Calculated properties

According to LDA on r²SCAN+rVV10 geometries, W dopant on the Hf site at the 180° (010) domain wall in orthorhombic Pca2_1 HfO2 (with the tetragonal pattern reversed and the polar layers in register, which is locally Pbca, charge +2, defect at (0, 0, 0) of the non-polar parent's cell, one defect per 106 Å² of wall, wall moving with oxygen crossing the cation plane) (remark: not checked against measurements; uncorrected for its images' field, which can attract the wall) has a domain-wall step barrier through the defect, easier direction of 1.640 eV, a domain-wall step barrier through the defect, harder direction of 1.653 eV, an overall migration barrier of the domain wall past the defect in the easier direction of 1.730 eV and a maximum cumulative energy rise as the domain wall passes the defect, harder direction of 1.731 eV. At the r²SCAN on r²SCAN+rVV10 geometries level, H in place of O at the 180° domain wall on (21-30) in wurtzite ZnO (an IDB* with a kink every 2½ cells, whose step moves those kinks, charge +1, one defect per 89 Å² of wall) (remark: not checked against measurements; uncorrected for its images' field, which can attract the wall) shows a domain-wall step barrier through the defect, easier direction of 0.267 eV, a domain-wall step barrier through the defect, harder direction of 0.268 eV, an overall migration barrier of the domain wall past the defect in the easier direction of 0.751 eV and a maximum cumulative energy rise as the domain wall passes the defect, harder direction of 0.763 eV. According to HSE06 on r²SCAN+rVV10 geometries, Ta dopant on the Hf site at the 180° (010) domain wall in orthorhombic Pca2_1 Hf0.5Zr0.5O2 (with the tetragonal pattern reversed and the polar layers in register, which is locally Pbca, cations ordered in planes that alternate along c, charge +1, defect at (0, 0, 0) of the non-polar parent's cell, one defect per 53 Å² of wall, wall moving with oxygen crossing the cation plane) (remark: not checked against measurements; uncorrected for its images' field, which can attract the wall) has a domain-wall step barrier through the defect, easier direction of 0.934 eV, a domain-wall step barrier through the defect, harder direction of 0.943 eV, an overall migration barrier of the domain wall past the defect in the easier direction of 0.984 eV and a maximum cumulative energy rise as the domain wall passes the defect, harder direction of 0.986 eV. At the r²SCAN on r²SCAN+rVV10 geometries level, Sc dopant on the Hf site at the 180° (010) domain wall in orthorhombic Pca2_1 Hf0.5Zr0.5O2 (with the tetragonal pattern reversed and the polar layers in register, which is locally Pbca, cations ordered in planes that alternate along c, charge -1, defect at (0, 0, 0) of the non-polar parent's cell, one defect per 53 Å² of wall, wall moving with oxygen crossing the cation plane) (remark: not checked against measurements; uncorrected for its images' field, which can attract the wall) shows a domain-wall step barrier through the defect, easier direction of 0.845 eV, a domain-wall step barrier through the defect, harder direction of 0.849 eV, an overall migration barrier of the domain wall past the defect in the easier direction of 0.845 eV and a maximum cumulative energy rise as the domain wall passes the defect, harder direction of 0.849 eV. According to r²SCAN on r²SCAN+rVV10 geometries, substitutional Gd on the Al site at the 180° domain wall lying in the (10-10) plane of wurtzite AlN (the zigzag inversion boundary IDB*, charge 0, one defect per 93 Å² of wall, wall moving held flat) (remark: not checked against measurements) has a domain-wall step barrier through the defect, easier direction of 3.325 eV, a domain-wall step barrier through the defect, harder direction of 3.423 eV, an overall migration barrier of the domain wall past the defect in the easier direction of 3.427 eV, a maximum cumulative energy rise as the domain wall passes the defect, harder direction of 3.464 eV and a pristine-wall migration barrier for the same area of wall of 3.110 eV. At the HSE06 on r²SCAN+rVV10 geometries level, Ta in place of Ti at the 180° domain wall on (100) in tetragonal PbTiO3 (with a and b clamped to SrTiO3, charge +1, defect at (0.5, 0.5, 0.5) of the non-polar parent's cell, one defect per 65 Å² of wall, wall moving held flat) (remark: not checked against measurements; uncorrected for its images' field, which can attract the wall; may not be converged with the cell's length) shows a domain-wall step barrier through the defect, easier direction of 0.355 eV, a domain-wall step barrier through the defect, harder direction of 0.355 eV, an overall migration barrier of the domain wall past the defect in the easier direction of 0.452 eV and a maximum cumulative energy rise as the domain wall passes the defect, harder direction of 0.454 eV. At the r²SCAN on r²SCAN+rVV10 geometries level, the Sc-for-Al and O-for-N co-substitution pair at the (21-30) 180° domain wall of wurtzite-structure AlN (an IDB* with a kink every 2½ cells, whose step moves those kinks, charge +1, defect at (0.333, 0.667, 0) and (0.333, 0.667, -0.5) of the non-polar parent's cell, one defect per 82 Å² of wall) (remark: not checked against measurements; uncorrected for its images' field, which can attract the wall) shows a domain-wall step barrier through the defect, easier direction of 0.622 eV, a domain-wall step barrier through the defect, harder direction of 0.785 eV, an overall migration barrier of the domain wall past the defect in the easier direction of 1.242 eV and a maximum cumulative energy rise as the domain wall passes the defect, harder direction of 1.400 eV. According to LDA on r²SCAN+rVV10 geometries, substitutional Hf on the Al site at the 180° domain wall lying in the (21-30) plane of wurtzite AlN (an IDB* with a kink every 2½ cells, whose step moves those kinks, charge +1, one defect per 123 Å² of wall) (remark: not checked against measurements; uncorrected for its images' field, which can attract the wall) has a domain-wall step barrier through the defect, easier direction of 1.012 eV, a domain-wall step barrier through the defect, harder direction of 1.019 eV, an overall migration barrier of the domain wall past the defect in the easier direction of 1.510 eV and a maximum cumulative energy rise as the domain wall passes the defect, harder direction of 1.510 eV. According to LDA on r²SCAN+rVV10 geometries, N dopant on the O site at the 180° (010) domain wall in orthorhombic Pca2_1 HfO2 (with the tetragonal pattern reversed and the polar layers in register, which is locally Pbca, charge -1, defect at (0.25, 0.75, 0.25) of the non-polar parent's cell, 3-fold O site, one defect per 53 Å² of wall, wall moving with oxygen crossing the cation plane) (remark: not checked against measurements; uncorrected for its images' field, which can attract the wall) has a domain-wall step barrier through the defect, easier direction of 0.825 eV, a domain-wall step barrier through the defect, harder direction of 0.864 eV, an overall migration barrier of the domain wall past the defect in the easier direction of 0.884 eV and a maximum cumulative energy rise as the domain wall passes the defect, harder direction of 0.915 eV. According to LDA on r²SCAN+rVV10 geometries, Si dopant on the Hf site at the 180° (010) domain wall in orthorhombic Pca2_1 HfO2 (with the tetragonal pattern reversed and the polar layers in register, which is locally Pbca, at +1% biaxial strain across the polar axis, charge 0, defect at (0, 0, 0) of the non-polar parent's cell, one defect per 53 Å² of wall, wall moving with oxygen crossing the cation plane) (remark: not checked against measurements; a lower path may be missing) has a domain-wall step barrier through the defect, easier direction of 0.741 eV, a domain-wall step barrier through the defect, harder direction of 1.230 eV, an overall migration barrier of the domain wall past the defect in the easier direction of 1.288 eV and a maximum cumulative energy rise as the domain wall passes the defect, harder direction of 1.288 eV. According to LDA on r²SCAN+rVV10 geometries, Y in place of Hf at the 180° domain wall on (010) in polar orthorhombic (Pca21) Hf0.5Zr0.5O2 (with the tetragonal pattern reversed and the polar layers in register, which is locally Pbca, cations ordered in planes that alternate along c, charge -1, defect at (0, 0, 0) of the non-polar parent's cell, one defect per 53 Å² of wall, wall moving with oxygen crossing the cation plane) (remark: not checked against measurements; uncorrected for its images' field, which can attract the wall) has a domain-wall step barrier through the defect, easier direction of 0.822 eV, a domain-wall step barrier through the defect, harder direction of 0.867 eV, an overall migration barrier of the domain wall past the defect in the easier direction of 0.832 eV and a maximum cumulative energy rise as the domain wall passes the defect, harder direction of 0.869 eV. According to LDA on r²SCAN+rVV10 geometries, Mn dopant on the Hf site at the 180° (010) domain wall in orthorhombic Pca2_1 Hf0.5Zr0.5O2 (with the tetragonal pattern reversed and the polar layers in register, which is locally Pbca, cations ordered in planes that alternate along c, charge 0, defect at (0, 0, 0) of the non-polar parent's cell, one defect per 53 Å² of wall, wall moving with oxygen crossing the cation plane) (remark: not checked against measurements) has a domain-wall step barrier through the defect, easier direction of 0.655 eV, a domain-wall step barrier through the defect, harder direction of 0.861 eV, an overall migration barrier of the domain wall past the defect in the easier direction of 0.966 eV, a maximum cumulative energy rise as the domain wall passes the defect, harder direction of 0.968 eV and a pristine-wall migration barrier for the same area of wall of 0.766 eV.